DFT results

Compound; Space group; Case; Theory; Volume [Å³ per atom]
tetragonal SnRuSr2O6; I4/m; [001] axis strained uniaxially by -1.6%; DFT (PBEsol); 12.6
rhombohedral BiSb3Se3Te3; R3m; at a pressure of 1.5 GPa; rev-vdW-DF2; 29.2
Al2PN; P-4m2; -; LAK; 15.0
trigonal AlGaN2; P3m1; P3m1 configuration, 50% heteroatomic pairs; PET-OMAD-S (machine-learned potential); 10.9